Simulation summary

Calculations on a Bi-for-Si substitution ($\mathrm{Bi_{Si}}$) (site 1 of 3) in Y$_{2}$PtNi$_{3}$Si$_{4}$ in P-4m2, no. 115 (site fraction 1/16) with HSE06 yield a density of states within about 0.4 eV of the Fermi level of 0.352 states/eV per atom.
Calculations on a neutral vacancy on the Te sublattice ($\mathrm{V_{Te}}$) in In$_{2}$SbTe in P4/mmm, no. 123 (32-atom simulation cell) with BEEF-vdW yield a density of states within about 0.4 eV of the Fermi level of 0.420 states/eV per atom.